Simulation summary

Compound & Space group & Method & Mixing energy relative to SiGe and SiC in the P63mc structure [meV/atom] \\
\hline
monoclinic Si₄GeC₃ & Cm, No. 8 & PET-MAD-S 1.6 (machine-learned potential) & 396.0 \\